DFT results

r2SCAN+rVV10 run on Ca₃MgRu₂Si₂ (space group P4/nmm) finished: modulus of elasticity in shear = 33 GPa, E = 81 GPa
r2SCAN meta-GGA run on MgHfTaN₃ (space group R3m) finished: modulus of elasticity in shear = 160 GPa, E = 388 GPa
r2SCAN meta-GGA run on Sm₂HfN₃ (space group P3̄m1) finished: modulus of elasticity in shear = 133 GPa, E = 326 GPa
r2SCAN meta-GGA run on AgIrO₃ (space group F4̄3m) finished: modulus of elasticity in shear = 68 GPa, E = 180 GPa
r2SCAN meta-GGA run on wurtzite-derived Mg₂PN₃ finished: modulus of elasticity in shear = 94 GPa, E = 237 GPa
r2SCAN meta-GGA run on Nb₄FeGa (space group P4/mcc) finished: modulus of elasticity in shear = 94 GPa, E = 239 GPa
r2SCAN+rVV10 run on ZrCl₄ (space group P2/c) finished: modulus of elasticity in shear = 8 GPa, E = 20 GPa
DFT-LDA run on SmPt₂Ge (space group Pnma) finished: modulus of elasticity in shear = 53 GPa, E = 144 GPa